r2SCAN+SOC run on Ti2Ga5 in P4/mbm finished: N(E) within ~0.4 eV of E_F = 0.511 states/eV per atom
v2-sregTM run on trigonal Ta₂MoSe₄Te₂ in P3m1, neutral Ta-on-Mo antisite defect (TaMo), supercell size: 36 atoms (remark: doubtful: the cells may differ in a second way, such as a distortion that only some of them made, so their differences needn't come from the stated change) finished: N(E) within ~0.4 eV of E_F = 0.573 states/eV per atom
r2SCAN meta-GGA run on trigonal Sr₃HfFeRuO₉ in P3m1 (remark: doubtful) finished: N(E) within ~0.4 eV of E_F = 0.307 states/eV per atom, DOS spin polarization near E_F = -17.71 %, maximum atom-resolved spin moment = 2.180 μ_B
WC run on ZrTa3C4 in I4/mmm finished: N(E) within ~0.4 eV of E_F = 0.299 states/eV per atom
r2SCAN meta-GGA run on Sr2In2Al in C2/m, neutral Sr interstitial, 30-atom cell finished: N(E) within ~0.4 eV of E_F = 0.368 states/eV per atom
WC+SOC run on C15 Laves phase TaV₂ finished: N(E) within ~0.4 eV of E_F = 1.153 states/eV per atom
HSEsol run on Hf3Zr3GaBi2 in P-62m, neutral Zr vacancy, 27-atom cell finished: N(E) within ~0.4 eV of E_F = 0.424 states/eV per atom
r2SCAN+rVV10 run on YPd2Al in P63/mmc, Ni substituting for Al, 1 in 8 finished: N(E) within ~0.4 eV of E_F = 0.517 states/eV per atom
GGA-PBEsol run on rhombohedral hafnium titanium aluminum carbide Hf₂Ti₃Al₂C₃ in R3̄m, Ti-site Ta (TaTi) (3-fold site), substituted fraction x = 1/12 finished: N(E) within ~0.4 eV of E_F = 0.324 states/eV per atom
r2SCAN+D3(BJ) run on BaCaZnIn in F-43m, Na substituting for Ca, 1 in 8 (remark: doubtful) finished: N(E) within ~0.4 eV of E_F = 0.700 states/eV per atom
GGA-PBEsol run on tetragonal Cs₄O₅At in I4, neutral Cs vacancy defect (VCs), supercell size: 30 atoms (remark: doubtful: the average over energy may be far from the value at the Fermi level itself, and can even change the other way) finished: N(E) within ~0.4 eV of E_F = 0.279 states/eV per atom
r2SCAN+SOC run on hexagonal Ti₄ZnGeC₂ in P6̄m2 finished: N(E) within ~0.4 eV of E_F = 0.462 states/eV per atom
GAM run on hexagonal PuH₃ (plutonium trihydride) in P6₃/mmc, Pu-site La (LaPu), substituted fraction x = 1/6 finished: N(E) within ~0.4 eV of E_F = 0.943 states/eV per atom, DOS spin polarization near E_F = 99.79 %, total spin moment per cell = 25 μ_B, maximum atom-resolved spin moment = 5.065 μ_B
DFT-LDA run on trigonal intermetallic Fe₃Co₂Ni₅ in P3m1, Ni-site Cu (CuNi) (site 5 of 5), x_Cu = 5% finished: N(E) within ~0.4 eV of E_F = 1.474 states/eV per atom, DOS spin polarization near E_F = -17.50 %, total spin moment per cell = 46.21 μ_B, maximum atom-resolved spin moment = 2.152 μ_B
GGA-PBEsol run on D022 tantalum trialuminide, Ta-site Sb (SbTa), substituted fraction x = 1/9 finished: N(E) within ~0.4 eV of E_F = 0.331 states/eV per atom
r2SCAN meta-GGA run on hexagonal Cr₅Ge₃C in P6₃/mcm, C-site B (BC), x_B = 16.7% finished: N(E) within ~0.4 eV of E_F = 0.642 states/eV per atom, DOS spin polarization near E_F = 21.84 %
r2SCAN meta-GGA run on orthorhombic intermetallic AlPt₁₃Pd₂ in Amm2, closely spaced impurity pair finished: N(E) within ~0.4 eV of E_F = 1.158 states/eV per atom, pair interaction energy (negative = attractive) = 0.164 eV
MS1 run on tetragonal manganese iron hafnium silicide MnFeHfSi₂ in I4̄m2 finished: N(E) within ~0.4 eV of E_F = 0.439 states/eV per atom, DOS spin polarization near E_F = -2.46 %, maximum atom-resolved spin moment = 2.654 μ_B
TASK run on tetragonal yttrium nickel zinc arsenide Y₂Ni₄ZnAs₃ in P4̄m2, neutral Ni vacancy defect (VNi) (site 2 of 3), supercell size: 30 atoms finished: N(E) within ~0.4 eV of E_F = 0.473 states/eV per atom
GGA-PBEsol run on cubic cerium aluminum nitride Ce₃AlN in Pm3̄m, Al-site Pb (PbAl), substituted fraction x = 1/7 finished: N(E) within ~0.4 eV of E_F = 2.716 states/eV per atom, DOS spin polarization near E_F = 35.09 %, total spin moment per cell = 13.03 μ_B, maximum atom-resolved spin moment = 0.481 μ_B
r2SCAN meta-GGA run on 1T-tantalum disulfide, Ta-site vanadium, substituted fraction x = 1/9 finished: N(E) within ~0.4 eV of E_F = 0.380 states/eV per atom, DOS spin polarization near E_F = -0.42 %, total spin moment per cell = 2.148 μ_B, maximum atom-resolved spin moment = 1.877 μ_B
r2SCAN+D3(BJ) run on rhombohedral calcium copper fluoride CaCuF₆ in R3̄ finished: N(E) within ~0.4 eV of E_F = 0.348 states/eV per atom, DOS spin polarization near E_F = 98.81 %, maximum atom-resolved spin moment = 0.658 μ_B
GGA-PBEsol run on trigonal intermetallic Ta₅Mo₄ in P3̄m1, Ta-site Hf (HfTa) (site 3 of 3), substituted fraction x = 1/20 finished: N(E) within ~0.4 eV of E_F = 0.814 states/eV per atom
r2SCAN meta-GGA run on rhombohedral intermetallic YPt₃Ga₃ in R3̄, Y-site Gd (GdY), substituted fraction x = 1/4 finished: N(E) within ~0.4 eV of E_F = 0.239 states/eV per atom, DOS spin polarization near E_F = 1.01 %, total spin moment per cell = 7.111 μ_B, maximum atom-resolved spin moment = 7.067 μ_B